Relaxed structures from a DFT study of Pd on Ta's site at the 1/2⟨111⟩ screw dislocation in Ta (Im-3m)

They can include metastable forms and reference structures, such as a clean host or a free molecule. Learned potentials proposed many of the starting structures, and made any amorphous part.

The defect in the dipole's cell (PdTa404), relaxed in PBEsol with the first 222 atoms held:
405
Lattice="20.1175 -20.9409 1.3583 20.1175 20.9409 -1.3583 0 0 8.5265" pbc="T T T"
Ta 20.804 17.443 -1.094
Ta 11.43 10.471 -0.601
Ta 15.443 8.143 -0.408
Ta 23.48 12.792 -0.355
Ta 19.458 5.823 -0.274
Ta 19.456 10.471 -0.34
Ta 19.46 15.12 -0.248
Ta 6.075 5.815 -0.018
Ta 15.485 -1.178 0.117
Ta 10.098 3.543 0.249
Ta 4.705 -1.177 0.336
Ta 10.095 8.146 0.263
Ta 11.452 -3.509 0.509
Ta 14.115 5.815 0.529
Ta 14.104 10.471 0.475
Ta 26.17 12.791 0.496
Ta 11.443 -8.153 0.598
Ta 18.118 8.146 0.607
Ta 22.138 10.472 0.596
Ta 18.118 12.797 0.62
Ta 8.746 1.156 0.714
Ta 4.737 3.485 0.741
Ta 22.138 15.115 0.682
Ta 18.129 3.491 0.756
Ta 7.401 -5.836 0.891
Ta 14.124 1.143 0.868
Ta 18.154 -1.172 1.024
Ta 8.749 5.826 1.104
Ta 18.168 -5.827 1.238
Ta 3.366 -3.504 1.169
Ta 7.351 -1.213 1.179
Ta 22.187 -12.796 1.279
Ta 18.167 -10.471 1.303
Ta 22.187 -8.145 1.292
Ta 14.141 -3.52 1.258
Ta 26.201 -10.47 1.424
Ta 14.135 -8.151 1.41
Ta 12.771 8.145 1.365
Ta 3.385 1.16 1.489
Ta 12.771 3.489 1.484
Ta 16.779 10.472 1.513
Ta 10.095 -5.832 1.634
Ta 10.096 -1.192 1.639
Ta 16.785 5.818 1.579
Ta 20.797 8.15 1.568
Ta 20.796 12.794 1.581
Ta 24.825 15.109 1.56
Ta 20.804 17.443 1.748
Ta 16.803 1.158 1.829
Ta 7.421 3.49 1.853
Ta 6.049 -3.521 2.023
Ta 20.845 -15.119 2.147
Ta 16.823 -3.507 2.117
Ta 12.84 -1.213 2.105
Ta 20.849 -10.471 2.239
Ta 20.847 -5.822 2.173
Ta 11.442 5.825 2.249
Ta 11.43 10.471 2.241
Ta 24.862 -12.799 2.291
Ta 16.826 -8.151 2.261
Ta 2.035 -1.172 2.281
Ta 12.789 -5.837 2.379
Ta 6.066 1.143 2.444
Ta 15.443 8.143 2.435
Ta 28.875 -10.47 2.5
Ta 19.456 10.471 2.502
Ta 23.48 12.792 2.488
Ta 11.444 1.152 2.59
Ta 15.453 3.483 2.594
Ta 19.458 5.823 2.568
Ta 19.46 15.12 2.594
Ta 8.746 -8.153 2.663
Ta 8.739 -3.509 2.764
Ta 6.075 5.815 2.825
Ta 19.502 -3.498 3.03
Ta 15.485 -1.178 2.959
Ta 23.519 -15.124 3.134
Ta 10.098 3.543 3.091
Ta 10.095 8.146 3.105
Ta 19.509 -12.793 3.16
Ta 23.526 -10.471 3.228
Ta 19.508 -8.149 3.173
Ta 15.482 -5.833 3.197
Ta 4.705 -1.177 3.178
Ta 14.104 10.471 3.317
Ta 26.17 12.791 3.339
Ta 27.534 -12.796 3.361
Ta 11.443 -8.153 3.44
Ta 11.452 -3.509 3.352
Ta 14.115 5.815 3.371
Ta 18.118 8.146 3.449
Ta 22.138 10.472 3.438
Ta 18.118 12.796 3.462
Ta 22.138 15.115 3.524
Ta 8.746 1.156 3.556
Ta 4.737 3.485 3.583
Ta 18.129 3.491 3.598
Ta 7.401 -5.836 3.733
Ta 14.124 1.143 3.71
Ta 22.175 -17.45 3.944
Ta 18.154 -1.172 3.866
Ta 8.749 5.826 3.946
Ta 3.366 -3.504 4.011
Ta 7.351 -1.213 4.021
Ta 22.187 -12.796 4.121
Ta 18.167 -10.471 4.145
Ta 22.187 -8.145 4.134
Ta 18.168 -5.827 4.08
Ta 14.141 -3.52 4.1
Ta 12.771 8.145 4.207
Ta 26.201 -10.47 4.266
Ta 14.135 -8.151 4.252
Ta 3.385 1.16 4.331
Ta 12.771 3.489 4.326
Ta 16.785 5.818 4.422
Ta 20.797 8.15 4.41
Ta 16.779 10.472 4.355
Ta 20.796 12.794 4.423
Ta 24.825 15.109 4.402
Ta 10.095 -5.832 4.476
Ta 10.096 -1.192 4.481
Ta 20.804 17.443 4.59
Ta 16.803 1.158 4.671
Ta 7.421 3.49 4.695
Ta 6.049 -3.521 4.865
Ta 12.84 -1.213 4.947
Ta 20.845 -15.119 4.989
Ta 20.846 -5.822 5.015
Ta 16.823 -3.507 4.959
Ta 24.862 -12.799 5.134
Ta 20.849 -10.471 5.081
Ta 16.826 -8.151 5.103
Ta 2.035 -1.172 5.123
Ta 11.441 5.825 5.091
Ta 11.43 10.471 5.083
Ta 12.789 -5.837 5.221
Ta 28.875 -10.47 5.342
Ta 6.066 1.143 5.286
Ta 15.443 8.143 5.277
Ta 19.456 10.471 5.344
Ta 23.48 12.792 5.33
Ta 11.444 1.152 5.432
Ta 15.453 3.483 5.436
Ta 19.458 5.823 5.41
Ta 19.46 15.12 5.436
Ta 8.746 -8.153 5.505
Ta 8.739 -3.509 5.606
Ta 6.075 5.815 5.667
Ta 15.485 -1.178 5.801
Ta 19.502 -3.498 5.872
Ta 10.098 3.543 5.934
Ta 10.094 8.146 5.947
Ta 23.519 -15.124 5.976
Ta 19.509 -12.793 6.002
Ta 19.508 -8.149 6.015
Ta 15.482 -5.833 6.039
Ta 4.705 -1.177 6.02
Ta 23.526 -10.471 6.07
Ta 27.534 -12.796 6.204
Ta 11.452 -3.509 6.194
Ta 14.115 5.815 6.213
Ta 14.104 10.471 6.159
Ta 26.17 12.791 6.181
Ta 11.443 -8.153 6.282
Ta 18.118 8.146 6.291
Ta 22.138 10.472 6.28
Ta 18.118 12.796 6.304
Ta 8.746 1.156 6.398
Ta 4.736 3.485 6.425
Ta 18.129 3.491 6.441
Ta 22.138 15.115 6.365
Ta 7.401 -5.836 6.575
Ta 14.124 1.143 6.553
Ta 18.154 -1.172 6.708
Ta 22.175 -17.45 6.786
Ta 8.749 5.826 6.788
Ta 18.168 -5.827 6.922
Ta 3.366 -3.504 6.854
Ta 14.141 -3.52 6.942
Ta 7.351 -1.213 6.863
Ta 22.187 -12.796 6.963
Ta 18.167 -10.471 6.987
Ta 22.187 -8.145 6.976
Ta 12.771 8.145 7.049
Ta 26.201 -10.47 7.108
Ta 14.135 -8.151 7.094
Ta 3.385 1.16 7.173
Ta 12.771 3.489 7.168
Ta 16.779 10.472 7.197
Ta 24.825 15.109 7.244
Ta 10.095 -5.832 7.318
Ta 10.096 -1.192 7.323
Ta 16.785 5.818 7.263
Ta 20.797 8.15 7.252
Ta 20.796 12.794 7.264
Ta 16.803 1.158 7.513
Ta 7.421 3.49 7.536
Ta 6.049 -3.521 7.707
Ta 20.845 -15.119 7.831
Ta 16.823 -3.507 7.802
Ta 12.839 -1.213 7.789
Ta 20.849 -10.471 7.924
Ta 16.826 -8.151 7.946
Ta 20.847 -5.822 7.858
Ta 11.442 5.825 7.933
Ta 24.862 -12.799 7.976
Ta 2.035 -1.172 7.965
Ta 12.789 -5.837 8.063
Ta 6.066 1.143 8.128
Ta 28.875 -10.47 8.185
Ta 8.746 -8.153 8.347
Ta 11.444 1.152 8.274
Ta 15.453 3.483 8.277
Ta 8.739 -3.509 8.448
Ta 19.502 -3.498 8.715
Ta 23.519 -15.124 8.819
Ta 19.508 -12.793 8.845
Ta 23.526 -10.471 8.913
Ta 19.508 -8.149 8.858
Ta 15.482 -5.833 8.882
Ta 27.534 -12.796 9.046
Ta 22.175 -17.45 9.629
Ta 27.519 10.467 -0.531
Ta 23.484 8.148 -0.361
Ta 15.441 12.802 -0.394
Ta 23.484 3.508 -0.212
Ta 19.476 1.165 -0.064
Ta 34.242 3.502 -0.131
Ta 19.478 19.778 -0.011
Pd 30.206 1.249 0.264
Ta 30.21 5.803 0.266
Ta 27.548 -3.47 0.406
Ta 36.919 -1.161 0.405
Ta 27.537 -8.139 0.534
Ta 26.176 8.146 0.488
Ta 26.18 3.502 0.647
Ta 32.934 1.213 0.697
Ta 22.14 5.827 0.663
Ta 31.555 -5.815 0.795
Ta 18.127 17.453 0.794
Ta 22.152 1.172 0.881
Ta 26.196 -1.133 1.029
Ta 32.896 5.819 1.003
Ta 22.178 -3.49 1.145
Ta 18.164 -15.115 1.215
Ta 35.561 -3.479 1.158
Ta 31.553 -1.127 1.172
Ta 28.864 8.146 1.302
Ta 14.129 -12.795 1.403
Ta 26.196 -5.808 1.366
Ta 28.863 3.496 1.388
Ta 12.77 12.798 1.38
Ta 24.826 5.831 1.545
Ta 24.826 10.469 1.48
Ta 10.094 -10.474 1.629
Ta 30.211 -8.14 1.636
Ta 35.603 1.182 1.553
Ta 16.786 15.125 1.607
Ta 30.223 -3.513 1.653
Ta 20.804 3.5 1.712
Ta 24.814 1.177 1.783
Ta 20.83 -19.777 1.907
Ta 34.229 -5.812 1.918
Ta 20.83 -1.165 1.965
Ta 31.568 3.506 1.996
Ta 16.82 -17.435 2.082
Ta 24.859 -3.479 2.147
Ta 31.557 8.143 2.079
Ta 28.85 -1.144 2.161
Ta 16.821 -12.794 2.252
Ta 24.864 -8.14 2.307
Ta 34.229 -1.134 2.278
Ta 27.516 10.47 2.311
Ta 12.786 -10.474 2.43
Ta 27.516 5.825 2.363
Ta 15.442 12.8 2.449
Ta 28.867 -5.814 2.49
Ta 38.268 1.173 2.456
Ta 23.482 8.151 2.48
Ta 23.481 3.508 2.63
Ta 27.418 1.203 2.671
Ta 34.251 3.515 2.708
Ta 19.478 1.164 2.778
Ta 19.479 19.776 2.831
Ta 32.888 -3.486 2.892
Ta 23.503 -1.158 2.918
Ta 19.501 -17.442 2.991
Ta 30.192 1.194 3.079
Ta 30.203 5.817 3.106
Ta 15.476 -15.113 3.176
Ta 23.523 -5.817 3.162
Ta 36.917 -1.158 3.243
Ta 15.478 -10.473 3.262
Ta 27.537 -3.482 3.26
Ta 26.174 8.148 3.332
Ta 27.537 -8.142 3.376
Ta 32.944 1.214 3.527
Ta 26.161 3.524 3.493
Ta 22.139 5.828 3.505
Ta 31.555 -5.818 3.636
Ta 18.128 17.451 3.637
Ta 22.149 1.174 3.724
Ta 26.183 -1.143 3.884
Ta 32.903 5.836 3.854
Ta 22.179 -3.489 3.987
Ta 35.568 -3.482 3.998
Ta 31.546 -1.135 4.009
Ta 18.164 -15.114 4.056
Ta 28.867 8.148 4.142
Ta 14.133 -12.793 4.244
Ta 26.195 -5.811 4.21
Ta 28.858 3.496 4.225
Ta 12.769 12.799 4.222
Ta 24.826 10.47 4.321
Ta 35.61 1.178 4.393
Ta 24.825 5.831 4.39
Ta 16.784 15.125 4.45
Ta 10.093 -10.474 4.47
Ta 30.211 -8.142 4.478
Ta 30.208 -3.532 4.492
Ta 24.813 1.179 4.636
Ta 20.8 3.501 4.556
Ta 20.829 -19.778 4.748
Ta 34.227 -5.812 4.76
Ta 20.826 -1.165 4.808
Ta 31.565 3.495 4.827
Ta 16.826 -17.434 4.925
Ta 31.557 8.148 4.922
Ta 24.855 -3.481 4.99
Ta 28.877 -1.131 5.004
Ta 16.824 -12.79 5.094
Ta 24.863 -8.142 5.149
Ta 34.24 -1.144 5.126
Ta 27.519 5.836 5.201
Ta 27.518 10.47 5.153
Ta 12.788 -10.472 5.272
Ta 28.866 -5.817 5.334
Ta 38.275 1.173 5.294
Ta 23.481 8.152 5.323
Ta 15.441 12.801 5.291
Ta 27.48 1.212 5.511
Ta 23.479 3.509 5.471
Ta 34.263 3.525 5.55
Ta 19.476 1.164 5.621
Ta 32.884 -3.485 5.725
Ta 19.475 19.776 5.673
Ta 19.505 -17.441 5.833
Ta 23.505 -1.157 5.761
Ta 15.48 -15.111 6.018
Ta 23.521 -5.817 6.004
Ta 30.228 1.193 5.969
Ta 30.218 5.818 5.952
Ta 15.48 -10.472 6.104
Ta 27.533 -3.485 6.094
Ta 36.921 -1.161 6.086
Ta 27.535 -8.142 6.219
Ta 26.173 8.149 6.174
Ta 26.171 3.512 6.334
Ta 22.14 5.828 6.348
Ta 33.004 1.203 6.366
Ta 31.554 -5.815 6.481
Ta 18.128 17.45 6.479
Ta 22.154 1.173 6.562
Ta 26.193 -1.134 6.731
Ta 32.906 5.824 6.691
Ta 22.18 -3.488 6.829
Ta 35.564 -3.481 6.842
Ta 18.166 -15.114 6.899
Ta 31.571 -1.151 6.85
Ta 28.865 8.143 6.985
Ta 14.131 -12.794 7.086
Ta 26.194 -5.812 7.053
Ta 28.852 3.505 7.056
Ta 12.769 12.802 7.064
Ta 35.608 1.175 7.244
Ta 24.829 5.829 7.232
Ta 24.827 10.469 7.164
Ta 10.095 -10.474 7.314
Ta 30.212 -8.14 7.32
Ta 30.193 -3.513 7.331
Ta 16.784 15.127 7.291
Ta 20.804 3.499 7.397
Ta 24.818 1.181 7.474
Ta 20.828 -19.778 7.591
Ta 34.226 -5.809 7.604
Ta 20.828 -1.164 7.649
Ta 31.556 3.494 7.665
Ta 16.824 -17.435 7.766
Ta 24.861 -3.478 7.83
Ta 28.868 -1.121 7.84
Ta 31.558 8.146 7.761
Ta 16.823 -12.791 7.937
Ta 24.865 -8.14 7.991
Ta 34.224 -1.134 7.98
Ta 12.789 -10.471 8.115
Ta 38.271 1.171 8.138
Ta 27.525 5.819 8.053
Ta 28.868 -5.815 8.175
Ta 27.484 1.211 8.343
Ta 32.872 -3.472 8.58
Ta 23.503 -1.16 8.6
Ta 19.501 -17.441 8.676
Ta 23.523 -5.815 8.847
Ta 15.478 -15.111 8.863
Ta 15.48 -10.472 8.946

The defect in the dipole's cell (PdTa404), relaxed in PBEsol with the first 222 atoms held:
405
Lattice="20.1175 -20.9409 1.3583 20.1175 20.9409 -1.3583 0 0 8.5265" pbc="T T T"
Ta 20.804 17.443 -1.094
Ta 11.43 10.471 -0.601
Ta 15.443 8.143 -0.408
Ta 15.443 12.799 -0.393
Ta 23.48 12.792 -0.355
Ta 19.456 10.471 -0.34
Ta 19.46 15.12 -0.248
Ta 6.075 5.815 -0.018
Ta 19.476 19.778 -0.01
Ta 15.485 -1.178 0.117
Ta 10.098 3.543 0.249
Ta 4.705 -1.177 0.336
Ta 10.095 8.146 0.263
Ta 11.452 -3.509 0.509
Ta 14.115 5.815 0.529
Ta 14.104 10.471 0.475
Ta 26.17 12.791 0.496
Ta 11.443 -8.153 0.598
Ta 18.118 8.146 0.607
Ta 18.118 12.797 0.62
Ta 8.746 1.156 0.714
Ta 4.737 3.485 0.741
Ta 22.138 15.115 0.682
Ta 18.13 17.451 0.797
Ta 7.401 -5.836 0.891
Ta 14.124 1.143 0.868
Ta 8.749 5.826 1.104
Ta 18.167 -15.114 1.217
Ta 18.168 -5.827 1.238
Ta 3.366 -3.504 1.169
Ta 7.351 -1.213 1.179
Ta 22.187 -12.796 1.279
Ta 18.167 -10.471 1.303
Ta 14.141 -3.52 1.258
Ta 26.201 -10.47 1.424
Ta 14.135 -8.151 1.41
Ta 12.771 8.145 1.365
Ta 3.385 1.16 1.489
Ta 12.771 3.489 1.484
Ta 16.779 10.472 1.513
Ta 10.095 -5.832 1.634
Ta 10.096 -1.192 1.639
Ta 16.785 5.818 1.579
Ta 20.796 12.794 1.581
Ta 16.786 15.125 1.607
Ta 24.825 15.109 1.56
Ta 20.804 17.443 1.748
Ta 20.829 -19.777 1.908
Ta 7.421 3.49 1.853
Ta 6.049 -3.521 2.023
Ta 20.845 -15.119 2.147
Ta 16.823 -3.507 2.117
Ta 12.84 -1.213 2.105
Ta 20.849 -10.471 2.239
Ta 11.442 5.825 2.249
Ta 11.43 10.471 2.241
Ta 16.825 -12.791 2.253
Ta 24.862 -12.799 2.291
Ta 16.826 -8.151 2.261
Ta 2.035 -1.172 2.281
Ta 12.789 -5.837 2.379
Ta 6.066 1.143 2.444
Ta 15.443 8.143 2.435
Ta 15.443 12.799 2.449
Ta 28.875 -10.47 2.5
Ta 19.456 10.471 2.502
Ta 23.48 12.792 2.488
Ta 11.444 1.152 2.59
Ta 15.453 3.483 2.594
Ta 19.46 15.12 2.594
Ta 8.746 -8.153 2.663
Ta 8.739 -3.509 2.764
Ta 6.075 5.815 2.825
Ta 19.476 19.778 2.833
Ta 19.501 -17.442 2.993
Ta 15.485 -1.178 2.959
Ta 23.519 -15.124 3.134
Ta 10.098 3.543 3.091
Ta 10.095 8.146 3.105
Ta 19.509 -12.793 3.16
Ta 23.526 -10.471 3.228
Ta 19.508 -8.149 3.173
Ta 15.482 -5.833 3.197
Ta 4.705 -1.177 3.178
Ta 15.481 -10.47 3.261
Ta 14.104 10.471 3.317
Ta 26.17 12.791 3.339
Ta 27.534 -12.796 3.361
Ta 11.443 -8.153 3.44
Ta 11.452 -3.509 3.352
Ta 14.115 5.815 3.371
Ta 18.118 8.146 3.449
Ta 18.118 12.796 3.462
Ta 22.138 15.115 3.524
Ta 8.746 1.156 3.556
Ta 4.737 3.485 3.583
Ta 18.13 17.451 3.639
Ta 7.401 -5.836 3.733
Ta 14.124 1.143 3.71
Ta 22.175 -17.45 3.944
Ta 8.749 5.826 3.946
Ta 3.366 -3.504 4.011
Ta 7.351 -1.213 4.021
Ta 18.167 -15.114 4.059
Ta 22.187 -12.796 4.121
Ta 18.167 -10.471 4.145
Ta 18.168 -5.827 4.08
Ta 14.141 -3.52 4.1
Ta 12.771 8.145 4.207
Ta 26.201 -10.47 4.266
Ta 14.135 -8.151 4.252
Ta 3.385 1.16 4.331
Ta 12.771 3.489 4.326
Ta 16.785 5.818 4.422
Ta 16.779 10.472 4.355
Ta 20.796 12.794 4.423
Ta 16.786 15.125 4.449
Ta 24.825 15.109 4.402
Ta 10.095 -5.832 4.476
Ta 10.096 -1.192 4.481
Ta 20.804 17.443 4.59
Ta 7.421 3.49 4.695
Ta 20.829 -19.777 4.751
Ta 6.049 -3.521 4.865
Ta 12.84 -1.213 4.947
Ta 20.845 -15.119 4.989
Ta 16.823 -3.507 4.959
Ta 16.824 -12.791 5.095
Ta 24.862 -12.799 5.134
Ta 20.849 -10.471 5.081
Ta 16.826 -8.151 5.103
Ta 2.035 -1.172 5.123
Ta 11.441 5.825 5.091
Ta 11.43 10.471 5.083
Ta 12.789 -5.837 5.221
Ta 28.875 -10.47 5.342
Ta 6.066 1.143 5.286
Ta 15.443 8.143 5.277
Ta 19.456 10.471 5.344
Ta 15.443 12.799 5.292
Ta 23.48 12.792 5.33
Ta 11.444 1.152 5.432
Ta 15.453 3.483 5.436
Ta 19.46 15.12 5.436
Ta 8.746 -8.153 5.505
Ta 8.739 -3.509 5.606
Ta 6.075 5.815 5.667
Ta 19.476 19.778 5.675
Ta 19.501 -17.442 5.835
Ta 15.485 -1.178 5.801
Ta 10.098 3.543 5.934
Ta 10.094 8.146 5.947
Ta 23.519 -15.124 5.976
Ta 19.509 -12.793 6.002
Ta 19.508 -8.149 6.015
Ta 15.482 -5.833 6.039
Ta 4.705 -1.177 6.02
Ta 15.481 -10.47 6.103
Ta 23.526 -10.471 6.07
Ta 27.534 -12.796 6.204
Ta 11.452 -3.509 6.194
Ta 14.115 5.815 6.213
Ta 14.104 10.471 6.159
Ta 26.17 12.791 6.181
Ta 11.443 -8.153 6.282
Ta 18.118 8.146 6.291
Ta 18.118 12.796 6.304
Ta 8.746 1.156 6.398
Ta 4.736 3.485 6.425
Ta 22.138 15.115 6.365
Ta 18.13 17.451 6.481
Ta 7.401 -5.836 6.575
Ta 14.124 1.143 6.553
Ta 22.175 -17.45 6.786
Ta 8.749 5.826 6.788
Ta 18.167 -15.114 6.901
Ta 18.168 -5.827 6.922
Ta 3.366 -3.504 6.854
Ta 14.141 -3.52 6.942
Ta 7.351 -1.213 6.863
Ta 22.187 -12.796 6.963
Ta 18.167 -10.471 6.987
Ta 12.771 8.145 7.049
Ta 26.201 -10.47 7.108
Ta 14.135 -8.151 7.094
Ta 3.385 1.16 7.173
Ta 12.771 3.489 7.168
Ta 16.779 10.472 7.197
Ta 24.825 15.109 7.244
Ta 10.095 -5.832 7.318
Ta 10.096 -1.192 7.323
Ta 16.785 5.818 7.263
Ta 20.796 12.794 7.264
Ta 16.786 15.125 7.291
Ta 7.421 3.49 7.536
Ta 20.829 -19.777 7.593
Ta 6.049 -3.521 7.707
Ta 20.845 -15.119 7.831
Ta 16.823 -3.507 7.802
Ta 12.839 -1.213 7.789
Ta 16.824 -12.791 7.938
Ta 20.849 -10.471 7.924
Ta 16.826 -8.151 7.946
Ta 11.442 5.825 7.933
Ta 24.862 -12.799 7.976
Ta 2.035 -1.172 7.965
Ta 12.789 -5.837 8.063
Ta 6.066 1.143 8.128
Ta 28.875 -10.47 8.185
Ta 8.746 -8.153 8.347
Ta 11.444 1.152 8.274
Ta 15.453 3.483 8.277
Ta 8.739 -3.509 8.448
Ta 19.501 -17.442 8.678
Ta 23.519 -15.124 8.819
Ta 19.508 -12.793 8.845
Ta 15.481 -10.47 8.946
Ta 23.526 -10.471 8.913
Ta 19.508 -8.149 8.858
Ta 15.482 -5.833 8.882
Ta 27.534 -12.796 9.046
Ta 22.175 -17.45 9.629
Ta 27.517 10.468 -0.533
Ta 23.482 8.152 -0.368
Ta 19.461 5.821 -0.274
Ta 23.49 3.503 -0.216
Ta 19.477 1.163 -0.058
Ta 34.247 3.518 -0.132
Ta 23.517 -1.145 0.081
Ta 30.158 1.211 0.187
Ta 30.198 5.81 0.256
Ta 27.531 -3.47 0.431
Ta 36.915 -1.158 0.409
Ta 27.534 -8.142 0.536
Ta 26.173 8.154 0.487
Ta 26.143 3.546 0.645
Ta 22.138 10.472 0.595
Ta 32.923 1.215 0.708
Ta 22.137 5.828 0.661
Ta 31.557 -5.823 0.797
Ta 18.131 3.491 0.757
Ta 22.16 1.171 0.874
Ta 18.156 -1.173 1.026
Ta 32.897 5.832 1
Ta 22.182 -3.486 1.149
Ta 26.197 -1.122 1.057
Ta 35.566 -3.482 1.156
Ta 31.532 -1.13 1.178
Ta 22.189 -8.144 1.293
Ta 28.863 8.141 1.297
Ta 14.132 -12.793 1.4
Ta 26.192 -5.809 1.373
Ta 28.84 3.499 1.382
Ta 12.77 12.799 1.38
Ta 24.821 5.84 1.547
Ta 24.825 10.47 1.478
Ta 10.093 -10.474 1.627
Ta 30.21 -8.145 1.637
Ta 35.589 1.178 1.556
Ta 20.798 8.15 1.567
Ta 30.216 -3.552 1.654
Ta 20.808 3.498 1.713
Ta 16.806 1.158 1.831
Ta 24.809 1.186 1.799
Ta 34.231 -5.812 1.917
Ta 20.835 -1.162 1.971
Ta 31.55 3.506 1.951
Ta 16.818 -17.437 2.085
Ta 31.558 8.152 2.074
Ta 20.848 -5.822 2.174
Ta 24.858 -3.478 2.157
Ta 28.891 -1.21 2.229
Ta 24.863 -8.141 2.308
Ta 34.233 -1.14 2.292
Ta 27.515 5.814 2.349
Ta 27.517 10.467 2.309
Ta 12.787 -10.473 2.429
Ta 28.863 -5.826 2.499
Ta 38.268 1.173 2.458
Ta 23.483 8.149 2.479
Ta 27.486 1.182 2.621
Ta 23.496 3.505 2.626
Ta 19.462 5.821 2.568
Ta 34.255 3.521 2.708
Ta 19.48 1.164 2.782
Ta 32.888 -3.488 2.887
Ta 23.521 -1.152 2.921
Ta 19.508 -3.497 3.034
Ta 30.226 1.183 3.024
Ta 30.212 5.831 3.103
Ta 15.478 -15.11 3.176
Ta 23.522 -5.813 3.165
Ta 36.922 -1.159 3.249
Ta 27.526 -3.499 3.277
Ta 26.175 8.149 3.329
Ta 27.534 -8.145 3.379
Ta 22.139 10.471 3.437
Ta 26.18 3.494 3.473
Ta 22.142 5.825 3.505
Ta 31.556 -5.825 3.642
Ta 32.955 1.213 3.552
Ta 18.13 3.49 3.6
Ta 22.15 1.17 3.723
Ta 32.905 5.836 3.841
Ta 18.154 -1.173 3.868
Ta 26.203 -1.136 3.904
Ta 22.184 -3.485 3.989
Ta 35.57 -3.485 3.999
Ta 31.567 -1.157 4.029
Ta 22.189 -8.144 4.135
Ta 28.863 8.144 4.141
Ta 14.134 -12.79 4.241
Ta 26.193 -5.812 4.218
Ta 28.863 3.488 4.204
Ta 12.77 12.8 4.223
Ta 24.826 10.471 4.321
Ta 35.603 1.178 4.396
Ta 24.826 5.835 4.385
Ta 20.798 8.15 4.409
Ta 10.094 -10.471 4.469
Ta 30.211 -8.146 4.481
Ta 30.207 -3.54 4.495
Ta 24.851 1.18 4.642
Ta 20.808 3.497 4.554
Ta 16.805 1.158 4.673
Ta 34.23 -5.815 4.76
Ta 20.832 -1.166 4.812
Ta 31.577 3.523 4.792
Ta 16.824 -17.434 4.926
Ta 31.557 8.151 4.917
Ta 20.848 -5.821 5.017
Ta 24.854 -3.482 4.994
Ta 28.875 -1.153 5.057
Ta 34.244 -1.146 5.137
Ta 24.863 -8.141 5.151
Ta 27.522 5.818 5.2
Ta 27.518 10.466 5.151
Ta 12.788 -10.471 5.271
Ta 28.863 -5.822 5.341
Ta 38.27 1.172 5.301
Ta 23.483 8.149 5.317
Ta 19.462 5.821 5.41
Ta 27.506 1.213 5.518
Ta 23.49 3.497 5.468
Ta 34.261 3.524 5.55
Ta 19.479 1.163 5.622
Ta 32.878 -3.484 5.732
Ta 23.52 -1.144 5.771
Ta 30.287 1.195 5.848
Ta 19.507 -3.497 5.876
Ta 30.209 5.824 5.939
Ta 15.482 -15.107 6.019
Ta 23.522 -5.815 6.007
Ta 27.529 -3.471 6.119
Ta 36.92 -1.161 6.093
Ta 27.535 -8.141 6.222
Ta 26.173 8.145 6.17
Ta 26.151 3.526 6.317
Ta 22.142 5.825 6.346
Ta 22.14 10.47 6.279
Ta 32.974 1.212 6.393
Ta 18.13 3.49 6.442
Ta 31.551 -5.815 6.482
Ta 22.144 1.172 6.56
Ta 18.155 -1.171 6.711
Ta 26.181 -1.127 6.727
Ta 32.901 5.833 6.686
Ta 22.186 -3.484 6.833
Ta 35.565 -3.483 6.842
Ta 31.531 -1.14 6.879
Ta 22.189 -8.143 6.977
Ta 28.863 8.146 6.981
Ta 14.134 -12.79 7.085
Ta 26.191 -5.805 7.059
Ta 28.844 3.478 7.052
Ta 12.77 12.8 7.064
Ta 35.601 1.177 7.242
Ta 24.83 5.825 7.234
Ta 24.827 10.47 7.162
Ta 10.095 -10.471 7.312
Ta 30.21 -8.141 7.322
Ta 30.192 -3.518 7.338
Ta 20.798 8.148 7.252
Ta 20.803 3.5 7.398
Ta 16.804 1.159 7.514
Ta 24.786 1.182 7.471
Ta 34.227 -5.81 7.6
Ta 31.552 3.503 7.639
Ta 20.827 -1.167 7.653
Ta 16.823 -17.435 7.77
Ta 24.865 -3.462 7.841
Ta 31.555 8.148 7.761
Ta 20.849 -5.819 7.859
Ta 28.822 -1.124 7.891
Ta 24.864 -8.138 7.993
Ta 34.229 -1.139 7.981
Ta 27.514 5.816 8.039
Ta 12.788 -10.472 8.113
Ta 38.269 1.172 8.143
Ta 28.862 -5.815 8.181
Pd 27.365 1.261 8.336
Ta 32.874 -3.48 8.571
Ta 19.505 -3.497 8.718
Ta 23.522 -5.811 8.847
Ta 15.479 -15.109 8.862
